Computed values

crystal	space group	method	result
MnPd8Zn2	Immm	r2SCAN	resistivity times mean free path along worst axis 22.0 ×10⁻¹⁶ Ω m²; spin polarisation of current 9 %
SrAg5Sn7	Imm2	r2SCAN	resistivity times mean free path along worst axis 22.3 ×10⁻¹⁶ Ω m²
Ni2P3V4	Amm2	r2SCAN	resistivity times mean free path along worst axis 55.9 ×10⁻¹⁶ Ω m²
InNb3Ta	C2/m	r2SCAN	resistivity times mean free path along worst axis 16.2 ×10⁻¹⁶ Ω m²